Crystal	Space group	Case	Theory	Formation energy per atom [eV atom⁻¹]	observed
palladium tin telluride (PdSnTe)	Pbca	-	r²SCAN	-0.5	-
lithium manganese selenide (LiMnSe2)	I-42d	-	r²SCAN	-0.9	-
copper tantalum sulfide (CuTaS2)	P-3m1	-	r²SCAN	-0.6	-
Ba4Mn4CrO3(PO4)(P2O7)3	P1	-	r2SCAN+U	-2.7	-
tantalum tungsten chromium carbide (Ta5WCrC5)	P4/nmm	-	r²SCAN	-0.6	-
Rb3Ti8O8N4	P2_1/m	-	r²SCAN	-2.5	-
cesium lithium aluminum arsenide (Cs2LiAlAs2)	P-4m2	-	r2SCAN+rVV10	-0.7	-
cesium vanadium antimonide (CsV6Sb6)	C2/m	-	r2SCAN+rVV10	-0.3	-
indium sulfide (InS)	C2/c	no spin	r2SCAN+rVV10	-0.6	InS (Pnnm): formation enthalpy -138.1 kJ/mol, or -0.7157 eV/atom (298.15 K)
GaOBr	Pca21	-	HSE06+D3	-1.5	-
BaRuGa3	Pm-3m	-	r²SCAN	-0.5	-
Mn2SnO6	P-31m	-	r²SCAN	-2.0	-